{"compound": "4H-silicon carbide", "system": "Ga_Si-H_i associate, 4H polytype, charge -1, spin 1/2, on the quasi-cubic site of Si, about Cs symmetry, nucleus: Si with 4 C at 1.87 to 1.91 Å and 1 H at 1.95 Å, 1.95 Å from the atom with the most spin, mean of 2 alike", "method": "PBEsol on HSE06 geometries", "remark": "this charge is never the stable one; the isotropic part lacks core polarization", "isotropic ²⁹Si hyperfine parameter A_iso [MHz]": -36.6, "²⁹Si dipolar hyperfine coupling T (A∥ = a_iso + 2T) [MHz]": -0.28}
{"compound": "HfO2", "space_group": "Pca21", "system": "As on O's site, on the 4a site with 3 Hf + 1 O neighbours at a mean 2.21 Å", "method": "hybrid DFT (HSE06)", "remark": "not checked against measurements", "most positive stable charge state [e]": 7}
{"compound": "reaction MoCp2Cl2* → Mo(cyclo[CCHCHCHCH])CpCl2* + H* on Mo(110) precovered with 11.4 H per nm²", "system": "1.75 nm² of surface per periodic cell", "method": "rev-vdW-DF2", "remark": "this method missed its lab check on clean surfaces' barriers; an adsorbed state may be short-lived", "E_a from the adsorbed reactant [eV]": 1.01}
{"compound": "unpassivated (110) face of rutile-structured GeO2", "system": "ordered monolayer of the alcohol C18H38O (R-OH → RO* + H*, R = octadecyl, H* on a surface anion), coverage 3.74 molecules nm⁻², 2 per surface cell", "method": "rev-vdW-DF2", "remark": "this kind of calculation missed its lab check; sensitive to the slab's thickness; protons moved, so the layer isn't quite the equation's product", "adlayer thickness from the outermost atom of the uncoated surface to that of the adsorbates, disregarding hydrogen [Å]": 16.4}
{"compound": "heavily lead-doped GaAs (F-43m, 1.4×10²¹ dopant atoms/cm³ on 6.25% of the gallium sites)", "system": "periodic neutral impurities, r2SCAN lattice of the undoped host, spin-orbit coupling neglected", "method": "LAK on r²SCAN geometries", "remark": "not checked against measurements; its carriers are neither clearly free nor bound", "mag. moment/dopant [μB]": 0.91, "local magnetization on Pb [μB]": 0.13, "magnetic moment on the ligands of Pb [μB]": 0.38}
{"compound": "cubic ordered In0.25Al0.75P", "space_group": "P-43m", "system": "Rh_Al, ordered alloy", "method": "hybrid DFT (HSE06)", "q_min (lowest stable charge state) [e]": -2}
{"compound": "cubic Mo3Al", "space_group": "Pm-3n", "system": "V_Al–P complex, P uptake from PH3 with H2 evolution, at a site bordered by 12 Mo, counting the cost of creating the vacancy by moving one Al to its elemental phase", "method": "PBEsol on rescaled r²SCAN geometries", "remark": "not checked against measurements", "solution energy E_sol excluding zero-point energy [eV]": -0.18, "ZPE-corrected solution energy (ZPE from r2SCAN) [eV]": -0.38}
{"compound": "(0001)-oriented β-Si3N4 with 6.0 F per nm² and 6.0 NH per nm²", "system": "Br atom (bonded to Hf; one of 4 alike) of intact adsorbed HfBr4, surface coverage 0.67 nm⁻²", "method": "r²SCAN ΔSCF on r²SCAN+rVV10 geometries", "remark": "not checked against measurements", "Br 3d5/2 XPS chemical shift referenced to the Br atom bonded to Hf in the free HfBr4 molecule [eV]": -1.31, "initial-state term of ΔE_B(Br 3d5/2) relative to Br attached to Hf in HfBr4 gas [eV]": -0.45, "screening contribution to the Br 3d5/2 binding energy shift with respect to Br bound to Hf in gaseous HfBr4 [eV]": -0.86}
{"compound": "bare α-Al2O3(0001)", "system": "surface Al atom (bonded to 3 O, and to N of the adsorbate; 0.3 Å above the adsorbate-free surface's top heavy atom) beside intact adsorbed HNEt2, coverage 0.73 per nm²", "method": "PBEsol ΔSCF on r²SCAN+rVV10 geometries", "remark": "its calibration, in a metal, may not carry over", "Al 2p3/2 core-level binding energy (CLBE, from the surface's pre-adsorption vacuum level, aligned to one measured peak) [eV]": 78.09}
{"compound": "w-aluminum nitride", "system": "Sc_Al-Ti_Al associate, charge 0, spin 1/2, about Cs symmetry, nucleus: Al with 4 N at 1.87 to 1.89 Å, 3.23 Å from the atom with the most spin, mean of 2 alike", "method": "PBEsol on HSE06 geometries", "²⁷Al nuclear quadrupole coupling constant (NQCC) [MHz]": -2.22, "local spin population from Voronoi analysis [electrons]": 0.006}
{"compound": "Σ59 (553)[1-10] symmetric tilt grain boundary in rock-salt TiN", "method": "DFT (r2SCAN)", "distance from the centre of the largest interstitial void to the nearest atomic nucleus [Å]": 2.06}
{"compound": "Li/P co-substituted GaN in the layered hexagonal phase, kept flat, with cation-site fractions of 12.5% and 12.5%, respectively", "system": "stress-free, Ga36Li6P6N48 SQS supercell, one configuration", "method": "HSE06 on r²SCAN+rVV10 geometries", "remark": "not checked against measurements", "total energy relative to the wurtzite structure [meV per formula unit]": 364.9}
{"compound": "gaseous AlH(NMe2)", "system": "name: (dimethylamido)hydridoaluminium", "method": "G0W0@ωB97X-D3(BJ)//ωB97X-D3(BJ)", "remark": "not checked against measurements", "binding energy of occupied level 1 counted down from the HOMO, degenerate levels counted once [eV]": 7.9, "binding energy of occupied level 2 counted down from the HOMO, degenerate levels counted once [eV]": 8.8, "binding energy of occupied level 3 counted down from the HOMO, degenerate levels counted once [eV]": 11.3, "binding energy of occupied level 4 counted down from the HOMO, degenerate levels counted once [eV]": 11.7, "binding energy of occupied level 5 counted down from the HOMO, degenerate levels counted once [eV]": 12.9, "binding energy of occupied level 6 counted down from the HOMO, degenerate levels counted once [eV]": 13.1}
{"compound": "reaction NH3* + F* → NH2* + HF* on Al/Cu-terminated θ-CuAl2(101)", "method": "harmonic transition-state theory on r²SCAN+rVV10//rev-vdW-DF2", "remark": "the same calculation in rev-vdW-DF2 missed its lab check on barriers; a lower minimum lies just before the saddle", "log10 of the site-normalized forward rate constant in s⁻¹ at unit coverages, 200 °C": -2.5, "log10 of the site-normalized forward rate constant in s⁻¹ at unit coverages, 300 °C": 0.2, "log10 of the site-normalized forward rate constant in s⁻¹ at unit coverages, 400 °C": 2.0}
{"compound": "MoCl4/SiH4/H2 thermal ALD of Mo5Si3 (dosed in that order) on Si-terminated Mo5Si3(110)", "system": "doses: 10 Pa for 2 s then 100 Pa for 10 s then 100 Pa for 10 s, with 5 s purges", "method": "a mean-field microkinetic model on RPBE//rev-vdW-DF2 (worse than guessing on published processes)", "remark": "this model missed its lab check; some by-products' volatility is assumed; no growth of Mo5Si3; that may be false, as this functional puts deposition too far uphill", "net growth per cycle (GPC) of Mo at 100 °C [atoms/nm²]": 0.00, "net growth per cycle (GPC) of Si at 100 °C [atoms/nm²]": 0.00, "net growth per cycle (GPC) of Mo at 200 °C [atoms/nm²]": 0.00, "net growth per cycle (GPC) of Si at 200 °C [atoms/nm²]": 0.00}
{"compound": "a-In–Ga–Zn–O with cation ratio In:Ga:Zn = 1:3:2", "system": "O atom (bonded to 2 Ga and 1 Zn; 3.78 Å from the defect) at interstitial H (charge -1; as H on metal; nearest metals Ga at 1.6 Å, Zn at 2.3 Å, Zn at 2.4 Å, Ga at 2.7 Å and Zn at 3.1 Å)", "method": "LAK on r²SCAN geometries", "remark": "such values missed their lab check; a learned potential made the glass; usually not the lowest form at this charge", "¹⁷O C_Q [MHz]": 5.03}
{"compound": "loss of one H atom from adsorbed Rh(CH2CHCH2)3 to the Rh(111) surface, leaving Rh(CH2CHCH2)2(CH2CHCH)* and H*, at an oxygen precoverage of 10.2 atoms per nm²", "system": "1.57 nm² of surface per periodic cell", "method": "harmonic transition-state theory on optB88-vdW//rev-vdW-DF2", "remark": "the same calculation in rev-vdW-DF2 missed its lab check on clean surfaces' barriers; any barrier to entering the layer is left out; may be too fast, as any rise to the separated fragments isn't counted", "log10 of the unblocked reaction probability per gas-surface encounter at 300 °C (no blocking by the layer)": 0.0}
{"compound": "CH2 adsorbed on Ir(111) precovered with 1.9 hfac per nm²", "system": "1.61 nm² cell, hfac: hexafluoroacetylacetonate", "method": "rev-vdW-DF2", "shortest interfacial C–Ir bond, adsorbate C to surface Ir [Å]": 2.07, "internal C-H bond length of the adsorbate [Å]": 1.10}
{"compound": "[Cu(C2H3O3)(H2O)] in aqueous solution", "system": "distorted T-shaped, singlet, ligand bound by 1 alcohol OH and 1 carboxyl O, protonated at coordinated alcohol O; ligand, in any protonation state: glycolate", "method": "B3LYP-D4/C-PCM with no outer waters", "largest harmonic wavenumber [cm-1]": 3806}
{"compound": "aqueous cleavage of the Si-O bond of Si(OH)3-OC(O)CH3 (a cluster model of deposited SiO2) by H3PO4", "system": "1 M etchant, 3 more waters treated explicitly, associative channel", "method": "PBE0-D3(BJ)/SMD//B3LYP-D4", "remark": "this method missed its lab check", "maximum Gibbs energy rise from the reactants or any minimum to a later transition state at 25 °C [kJ mol⁻¹]": 33.6, "decadic logarithm of the Eyring–Polanyi rate per bond in s⁻¹ at 25 °C with etchant at 1 mol dm⁻³": 6.9}
{"compound": "a-In–Ga–Zn–O with cation ratio In:Ga:Zn = 5:1:3", "system": "In atom (neighbours O at 2.11, 2.12, 2.13, 2.14 and 2.21 Å; nearest metal In at 3.09 Å; 5.58 Å from the defect) at an O vacancy holding one H (charge 0; as H on metal; the missing O was bonded to 1 Ga and 2 Zn; nearest metals Zn at 1.6 Å, Zn at 2.0 Å, Ga at 2.3 Å, In at 3.1 Å and Ga at 3.4 Å)", "method": "DFT (r2SCAN)", "remark": "not checked against measurements; a learned potential made the glass; it may ionize in a larger cell; this method's Ga and In couplings were 30 to 70% too small in two measured radicals; the isotropic part lacks core polarization; this form is never the stable one in HSE06", "A_iso(¹¹⁵In) [MHz]": 327, "¹¹⁵In hyperfine interaction along the principal axis of weakest coupling [MHz]": 303, "middle eigenvalue of the In-115 hyperfine matrix (ordered by magnitude) [MHz]": 305, "principal hyperfine parameter A_ii of ¹¹⁵In (largest in magnitude) [MHz]": 371}
{"compound": "I transfer to the surface (SiI3OCH3* → SiI2OCH3* + I*) on the Si-terminated NbSi2(10-12) slab with a preadsorbed O layer of 11.7 atoms nm⁻²", "system": "1.53 nm² of surface per periodic cell", "method": "RPBE//rev-vdW-DF2", "remark": "the layer has a lower arrangement that the search missed; the surface itself rearranges; the layer rearranges into a higher form than its reference, and a lower one may exist; may include a further rebuilding of the surface; any barrier to entering the layer is left out", "E_a,app (from the gas-phase reactant) [eV]": 1.23}
{"compound": "polar Pca2₁ ZrO2 with cation-site fractions of 6.25% Sr and 12.5% Ta", "system": "fully relaxed, one Zr26Ta4Sr2O64 special quasirandom structure (SQS), single-domain, x_1 along the long axis and x_3 along P, with P referenced to fluorite", "method": "hybrid DFT (HSE06)", "remark": "not checked against measurements", "elastic tensor component C44 [GPa]": 78, "elastic tensor component C55 [GPa]": 57, "elastic tensor component C66 [GPa]": 98}
{"compound": "cubic platinum (Pt)", "space_group": "Fm-3m", "system": "close-packed B-type step (triangular microfacet) on the (111) surface, no reconstruction, monolayer-high, from the (331) vicinal surface with 5.6 Å wide terraces", "method": "r²SCAN+rVV10 on rescaled PBEsol geometries", "remark": "this method missed its lab check", "step formation energy E_step per unit cell along the step [meV]": 406, "formation energy per unit length of step edge [meV/Å]": 145.9}
{"compound": "otherwise clean (110)-oriented InP surface", "system": "reaction SH* → S* + H* (decomposition of an adsorbed fragment; the group's H moves to a surface P atom that is three or more bonds from its site, and its S atom bonds to a surface In atom that is two bonds from its site) at two bonded surface atoms (In-SH and P-H), cell cross-section 1.47 nm² parallel to the surface", "method": "rev-vdW-DF2//r²SCAN+rVV10", "remark": "not checked against measurements", "reaction energy [eV]": 0.42, "ΔE_r (product at best site found) [eV]": 0.36}
{"compound": "single Si vacancy at the Si-terminated C11b-MoSi2(101) surface", "system": "bulk-terminated, minimum-surface-energy termination", "method": "DFT (PBEsol)", "remark": "the same calculation in r2SCAN missed its lab check on pure metals' adatoms; this ideal face wouldn't be stable in equilibrium; may not be converged with the cell's size", "total activation energy of diffusion (E_form + E_mig) in the [010] direction, stoichiometric crystal at 300 °C [eV]": 2.77, "total activation energy of diffusion (E_form + E_mig), direction perpendicular to [010], stoichiometric crystal at 300 °C [eV]": 3.17}
{"compound": "InF3(01-12) slab", "system": "ligand transfer F* + SiCl4 → Cl* + SiFCl3, which hands Cl to a top In atom (originally bonded to 6 F; already with 1 Cl in place of as many F), simulation cell with a 1.17 nm² cross-section parallel to the surface", "method": "RPBE//r²SCAN+rVV10", "remark": "r2SCAN+rVV10 missed its lab check on barriers; a lower path may exist", "E_a from the adsorbed state [eV]": 1.01, "energy of the transition state relative to the isolated reactants [eV]": 1.41}
{"compound": "V_O near the SiO2/polar-face 4H-SiC interface (model 3)", "system": "5.6 Å into the amorphous SiO2 from interface 1, the Si face, (0001), of 4H-SiC against SiO2, total charge 0, reaction: Si-Si + H2 → Si-H + H-Si", "method": "r²SCAN+rVV10", "remark": "one path at one site in one model; may include a change elsewhere in the stack; not checked against measurements", "forward energy barrier [eV]": 1.94, "reverse activation energy [eV]": 3.30, "E_FS − E_IS [eV]": -1.35}
{"compound": "am-Ga2O3", "system": "O atom (bonded to 3 Ga at 1.83 to 1.93 Å), defect-free, melt-quenched sample 6", "method": "r²SCAN with semicore states", "remark": "such values missed their lab check; a learned potential made the glass", "¹⁷O C_Q [MHz]": 5.66}
{"compound": "a-InGaO (In:Ga = 1:5)", "system": "O atom (bonded to 3 Ga; 2.33 Å from the defect) at an O vacancy (charge +2; the missing O was bonded to 3 Ga; nearest metals Ga at 1.8 Å, Ga at 2.3 Å, Ga at 2.4 Å, Ga at 2.5 Å and In at 3.5 Å)", "method": "DFT (r2SCAN)", "remark": "such values missed their lab check; a learned potential made the glass", "¹⁷O C_Q [MHz]": 5.40, "quadrupolar asymmetry parameter η_Q": 0.33}
{"compound": "InAlP2", "space_group": "P-4m2", "system": "Mg on Al's site, with the pure elements as reservoirs", "method": "r²SCAN with HSE06 band edges", "remark": "not checked against measurements", "defect formation energy with E_F halfway between the VBM and CBM [eV]": 0.30, "equilibrium charge state for a mid-gap Fermi level [e]": -1}
{"compound": "interfacial Si dangling bond (O₂Si back-bonds) at the Si(111)/SiO2 interface", "system": "1.4 Å into the amorphous SiO2 from interface 1, total charge +1, reaction: Si-H + H in a bond of the channel → bare Si + H2", "method": "r²SCAN + transition-state theory with a kT/h prefactor", "remark": "one path at one site in one model; the reactants have a lower arrangement; the same calculation in HSE06 missed its lab check", "log10 k_f (k_f in s⁻¹, ZPE-corrected) at 125 °C": -0.4, "log10 k_f (k_f in s⁻¹, ZPE-corrected) at 400 °C": 5.3}